Calculated properties

We ran ωB97M-V//r²SCAN+rVV10 with a CCSD(T) cluster correction on the etch step (*O)Si(OH)3 + H2O(g) → *OH + Si(OH)4(g) (H2O breaking the last Si-O back bond, with a neighbouring group of the surface as the proton's relay; once the site has reacted with 1 H2O) on amorphous SiO2 with an OH coverage of 4.1 nm⁻² (initial Si site coordination: 4 O at 1.61/1.62/1.63/1.64 Å, A_cell = 1.45 nm²) (remark: r2SCAN+rVV10 missed its lab check on barriers; a higher saddle may lie on the way; one patch of a glass that a learned potential made; one site of one small amorphous model; the surface is metastable, as it has a lower form) and found that its intrinsic barrier from the adsorbed state is 1.55 eV and its maximum energy climb along the path through desorption, from any state to a later one is 1.55 eV.

When a carbon substitutional on aluminum neighboring a lanthanum substitutional on aluminum in alpha-Al2O3 (ground-state structure at each charge state q) is calculated with HSE06 (remark: not checked against measurements), the relaxation volume for q = +2, EF at the VBM is 19.4 Å3 and the V_rel (q = +2, EF = CBM) is 35.8 Å3.

When an In atom (bonded to 6 O; 3.29 Å from the defect) at an O vacancy with two H 4.3 Å away (charge 0; as two H on metals; the missing O was bonded to 4 In; the metals nearest to the vacant site are In at 2.2 Å, In at 2.7 Å, In at 2.7 Å, In at 2.9 Å and Zn at 3.0 Å) in amorphous In-Zn oxide (In:Zn = 1:2) is calculated with LAK on r²SCAN geometries (remark: such values missed their lab check, which had only other elements; a learned potential made the glass; includes a lasting rearrangement of the glass), the QCC C_Q for In-115 is -221 MHz.

We ran rev-vdW-DF2 on the reaction NiCp(NO)* → Ni(cyclo[CCHCHCHCH])(NO)* + H* on Ni-terminated δ-Ni2Si(100) (axes b < a < c) precovered with 13.4 Si per nm² (1.05 nm² surface supercell) (remark: the surface itself rearranges) and found that its C-H bond length in the transition state (breaking bond) is 1.71 Å, its imaginary frequency of the transition state (magnitude, rigid slab) is 701 1/cm, its net charge on the adsorbate at the saddle point (Bader partitioning) is -3.03 e and its zero-point energy contribution to the forward activation barrier is -0.20 eV.

We ran B3LYP-D4/C-PCM on the second reaction intermediate for cleavage of the Si–N bond in SiF3-N(SiH3)2 (silicon nitride cluster model) by HF2⁻ in aqueous solution (1 further explicit water, etchant at 1 mol/L, associative path; at this point: adduct) and found that its r(Si–N_leaving) is 2.066 Å, its d(Si–O) of the new bond is 1.759 Å and its angle between the newly bound group and the leaving group at the reaction center is 88 degrees.

We ran HSE06 on a nitrogen substitutional on phosphorus neighboring a missing gallium atom in 3C-GaP (charge -2, spin 1/2, about C1 symmetry, nucleus: Ga with 4 P at 2.37 to 2.41 Å, 5.58 Å from the atom with the most spin) and found that its ∫(ρ↑ − ρ↓) dV over the atom's Voronoi cell is 0.028 electrons, its net s-electron spin within the atom's projector augmented-wave sphere is 0.003 electrons, its p-projected spin magnetization within the atom's PAW sphere is 0.017 electrons and its d-orbital spin population in the atom's PAW sphere is 0.006 electrons.

We ran r2SCAN on a lithium substitutional on gallium neighboring a nitrogen substitutional on oxygen in monoclinic Ga2O3 (q = +3, sites: O (3 Ga at 1.84–1.94 Å) and Ga (4 O at 1.84–1.87 Å)) and found that its mean Bader charge on 2 O atoms at 3.5 Å from the defect centre is -1.29 e, its Bader effective charge of an individual O atom at a distance of 3.7 Å from the defect center is -1.29 e, its Bader effective charge of an individual Ga atom at a distance of 3.7 Å from the defect center is 1.95 e and its Bader effective charge of an individual O atom at a distance of 4.1 Å from the defect center is -1.29 e.

We ran TASK on r²SCAN+rVV10 geometries on a shorted capacitor of wurtzite Al0.67Sc0.33N (0001) between Ti-ended TiN(111) electrodes (8 cation planes thick, ordered alloy with zigzag chains of the rarer cation, rock-salt TiN strained to fit the film, single domain, with 1/3 F added for each outermost cation at its top interface, at the bottom electrode) (remark: the same calculation in r2SCAN+rVV10 missed its lab check; the electrode is strained by up to 5.6%; an interface reacted; a band edge is near the Fermi level in r2SCAN+rVV10, so carriers may spill into the film; includes any change in the interface's bonding) and found that its change in electron barrier height on polarisation reversal (pointing away from the electrode minus towards it) is -1.31 eV.

When a fluorine substitutional on oxygen neighboring a titanium substitutional on hafnium in baddeleyite-type HfO2 (defect charge -1, spin quantum number 1, O lattice site coordinated to 3 Hf, ⟨d⟩ = 2.08 Å, point symmetry approx. C1) is calculated with PBEsol on HSE06 geometries, the net unpaired spin on all fluorine atoms combined is 0.04 electrons, the net unpaired spin on all hafnium atoms combined is 0.22 electrons, the net unpaired spin on all oxygen atoms combined is 0.30 electrons and the net unpaired spin on all titanium atoms combined is 1.44 electrons.

We ran harmonic transition-state theory on optB88-vdW//rev-vdW-DF2 on the splitting of surface-bound Al(CH3)2Cl into adsorbed Al(CH3)2 and one chlorine adatom on the aluminum-terminated (110) face of Al3Ti precovered with 15.0 fluorine atoms per square nanometer (1.4 nm² surface supercell) (remark: the same calculation in rev-vdW-DF2 missed its lab check on clean surfaces' barriers; the surface itself rearranges; the layer rearranges into a higher form than its reference, and a lower one may exist; the layer has a lower arrangement that the search missed; may include a further rebuilding of the surface; only an estimate, as no saddle converged; may be too fast, as any rise to the separated fragments isn't counted) and found that its base-10 logarithm of the forward reaction rate constant in s⁻¹ at 200 °C is 12.5, its base-10 logarithm of the forward reaction rate constant in s⁻¹ at 300 °C is 12.5 and its base-10 logarithm of the forward reaction rate constant in s⁻¹ at 400 °C is 12.5.

When aqueous-phase scission of the silicon–oxygen bond in SiF3-OSi(OH)3 (a molecular model for SiO2) by the HF2⁻ ion (1 explicit waters beyond the reactants, c(etchant) = 1 mol/L, associative) is calculated with ωB97M-V/SMD//B3LYP-D4 (remark: this method missed its lab check; with so few waters the separated reactants lie too high, so the etchant seems too reactive), the free energy of adduct intermediate IM3 with respect to the isolated reactants at 25 °C is -47.7 kJ/mol, the free energy of the Si–O bond-breaking transition state TS4 relative to the isolated reactants at 25 °C is -32.0 kJ/mol and the ΔG of the product complex vs. separated reactants (25 °C) is -52.2 kJ/mol.

When rhombohedral GeTe (R3m, rhombohedral) (polar rhombohedral structure, uniaxial tension along [2-1-10], other stresses relaxed) is calculated with r2SCAN (remark: past the first instability in r2SCAN), the minimum Ge–Te distance at maximum stress among atoms that are neighbors in the unstrained crystal is 2.71 Å and the d_max(Ge–Te) at peak stress over pairs that are neighbors at zero strain is 3.58 Å.

We ran r2SCAN on a carbon substitutional on lanthanum in hexagonal La2O3 (P-3m1, trigonal) (spin-polarized, total moment 0 μB at charge state +1 and 1 μB at charge state 0) (remark: one charge is never the lowest (negative U); such values missed their lab check) and found that its structural relaxation energy of the q = +1 state from the atomic positions of the q = 0 state is 0.99 eV, its Huang–Rhys S of the final charge state +1 after a vertical transition at the geometry of charge state 0 is 33, its 1D effective phonon energy ħΩ, charge +1, +1/0 CCD is 24 meV and its 1D effective phonon energy ħΩ, charge 0, +1/0 CCD is 23 meV.

When an antimony substitutional on aluminum in hexagonal AlTi2C (P63/mmc, hexagonal) is calculated with RPBE on r²SCAN geometries (remark: not checked against measurements), the solution energy of Sb relative to bulk Sb and bulk Al is -0.68 eV.

When a single In adatom on monolayer MoSe2 is calculated with PBEsol (remark: the same calculation in r2SCAN+rVV10 missed its lab check on metal adatoms), the adatom binding energy relative to the free atom (negative = bound) is -1.207 eV.

We ran ωB97M-V/SMD//B3LYP-D4 with no outer waters on the aqueous half-reaction [TiCl3(OH)(H2O)2] + H⁺ + e⁻ ⇌ [TiCl3(H2O)3] (remark: this method missed its lab check; the method's mean absolute error on like measurements is 0.49 V) and found that its E°_red (vs. SHE) is 0.48 V.

We ran r²SCAN+rVV10 on a free-standing (011) film of 8 cation layers cut from polar orthorhombic (Pca21) Hf0.5Zr0.5O2 (polar axis c, Hf and Zr in alternate planes, 1×2 cell, with 3 × (OH⁻ added on the positive face and H⁺ added on the negative face) per 75 Å² cell) (remark: not checked against measurements; it may have no barrier to the lower form; only metastable) and found that its average cation Bader charge in cation layer 8 (counted from the positive polar surface) is 2.61 e.

When aqueous Si–Si hydrolysis of the silicon model cluster SiF3–SiH2OH (associative mechanism, in pure water, 3 extra water molecules treated explicitly) is calculated with PBE0-D3(BJ)/SMD//B3LYP-D4 (remark: this method missed its lab check; the change with temperature is unreliable), the log10 of the reaction rate per bond in 1/s from the Eyring equation for pure water at 80 °C is -2.2 and the log10 of the reaction rate per bond in 1/s from the Eyring equation for pure water at 160 °C is -0.9.

When a Zn atom (neighbours O at 1.89, 1.98, 1.99 and 2.09 Å; nearest metal Zn at 3.20 Å) in amorphous InGaZnO_x (In/Ga/Zn molar ratio 2/1/2) (pristine, quenched model 6) is calculated with r²SCAN ΔSCF (remark: not checked against measurements; a learned potential made the glass), the Zn 2p binding energy relative to the average for zinc in the defect-free film is -0.14 eV.

When an O atom (in HO2; bonded to O, and to Ti of the surface; accepting an H bond from O) of the adsorbed product of the step OH* + H2O2 → OOH* + H2O on hydroxylated anatase TiO2(001) surface (4.7 terminal OH/nm²) (coverage 0.78 × 10¹⁴ cm⁻²) is calculated with r²SCAN ΔSCF on r²SCAN+rVV10 geometries (remark: the real surface's full reconstruction is left out; the product may have lower forms; less sure, as electrons probably drifted into a level that the hole pulls down), the O 1s core-level binding energy (CLBE, from the surface's pre-adsorption vacuum level, aligned to one measured peak) is 537.97 eV, the EB(O 1s) − EB(substrate O 1s) is 2.32 eV and the final-state term of ΔEB(O 1s) relative to the substrate peak is 0.95 eV.

We ran rev-vdW-DF2//r²SCAN+rVV10 on a neutral Ge atom on In's site in InSb(110) surface without adsorbates (surface cell area 1.80 nm²) (remark: r2SCAN+rVV10 missed its lab check) and found that its segregation energy from the 6th layer to the outermost layer, negative when segregation is favoured is -0.18 eV, its E(layer 2) − E(layer 6) is -0.08 eV, its energy change on moving the atom from the sixth layer to the third layer is -0.07 eV and its energy of the atom in the fourth layer relative to the sixth layer is 0.00 eV.

We ran DD-PBE0 on HSE06 geometries on a beryllium substitutional on aluminum neighboring a scandium substitutional on aluminum in wurtzite AlN (charge 0, spin 1/2, about C1 symmetry, nucleus: Al with 4 N at 1.86 to 1.89 Å, 1.89 Å from the atom with the most spin) and found that its ²⁷Al nuclear quadrupole coupling constant (NQCC) is 4.25 MHz and its ∫(ρ↑ − ρ↓) dV over the atom's Voronoi cell is -0.001 electrons.

When a Ga atom (neighbours O at 1.89, 1.91, 1.93, 1.99 and 2.09 Å; nearest metal Ga at 2.94 Å; 4.52 Å from the defect) at an O vacancy holding one H (charge 0; as H on metal; the missing O was bonded to 3 Ga; nearest metals Ga at 1.8 Å, Ga at 2.1 Å, Ga at 2.1 Å, In at 3.2 Å and Ga at 3.4 Å) in non-crystalline In-Ga oxide of metal composition In:Ga = 1:5 is calculated with LAK on r²SCAN geometries (remark: not checked against measurements; a learned potential made the glass; it may ionize in a larger cell; the isotropic part lacks core polarization; this form is never the stable one in HSE06), the A_iso(⁶⁹Ga) is 126 MHz, the principal hyperfine parameter Aii(⁶⁹Ga), smallest by absolute value is 123 MHz, the principal ⁶⁹Ga hyperfine coupling constant of intermediate magnitude is 123 MHz and the largest-magnitude principal value of the ⁶⁹Ga hyperfine tensor is 134 MHz.

When the reaction CCC* → C2* + C* on Al/Ru-terminated RuAl(110) is calculated with harmonic transition-state theory on RPBE//rev-vdW-DF2, the base-10 logarithm of the forward reaction rate constant in s⁻¹ at 200 °C is 2.6, the base-10 logarithm of the forward reaction rate constant in s⁻¹ at 300 °C is 4.4, the base-10 logarithm of the forward reaction rate constant in s⁻¹ at 400 °C is 5.7 and the 300 °C reverse rate constant per site at unit coverages, log10(k/s⁻¹) is 2.1.